Simulation summary

(101)-oriented alpha-cristobalite SiO₂ with a silanol number of 4.9 OH/nm2 (all single silanols), reaction Zn-O-H* + SiCl4 → Zn-O-SiCl3* + HCl (next cycle's ligand exchange; following O-H* + ZnMe2 → O-ZnMe* + CH4 and then O-ZnMe* + H2O → O-Zn(OH)* + CH4; the grafted Zn is bonded to one O and one OH of the surface), 1.63 nm² cell; HSE06-D3(BJ)//r2SCAN+rVV10 (remark: r2SCAN+rVV10 missed its lab check on barriers; a higher saddle may lie on the way; other bonds change too); E_act, referenced to an intermediate 1.28 eV; barrier height measured from the separated reactants -0.21 eV; reverse barrier from an intermediate 1.36 eV
uncovered Ge(100)-p(2×2) with buckled surface dimers, reaction WF6 → WF5* + F* (dissociative adsorption), 1.28 nm² cell; HSE06-D3(BJ)//r2SCAN+rVV10 (remark: r2SCAN+rVV10 missed its lab check on barriers; a lower path may exist; the saddle covers only part of the step); transition-state energy relative to the adsorbed state 0.18 eV; E_TS − E(separated reactants) -0.41 eV; E_a,rev (largest minimum-to-saddle rise) 0.34 eV; effective energy barrier (largest climb from any state to any later state on the path) 0.18 eV
β-Si₃N₄(0001) with respective NH₂ and NH surface densities of 6.0 and 6.0 nm⁻², reaction N-SiH2(NEt2)* + NH3 + NH3 → N-SiH2(NH2)* + HNEt2 + NH3 (co-reactant's ligand exchange; following N-H* + SiH2(NEt2)2 → N-SiH2(NEt2)* + HNEt2; the grafted Si is bonded to one NH of the surface), 1.50 nm² cell; RPBE//r2SCAN+rVV10 (remark: r2SCAN+rVV10 missed its lab check on barriers); transition-state energy above the adsorbed reactants 1.49 eV; barrier height measured from the separated reactants 1.33 eV; reverse barrier height measured from the adsorbed product state 1.54 eV
H-terminated Si(100)-(2×1) with one H per dimer atom, reaction Si-H* + Ge(OEt)4 → Si-Ge(OEt)3* + EtOH (ligand exchange on a hydrogen-ended surface), 1.18 nm² cell; RPBE//r2SCAN+rVV10 (remark: not checked against measurements; crowded by its periodic images); transition-state energy above the adsorbed reactants 1.59 eV; barrier height measured from the separated reactants 2.05 eV; reverse barrier height measured from the adsorbed product state 1.56 eV; overall E_a (max. rise from any state to a later state, incl. desorption) 2.05 eV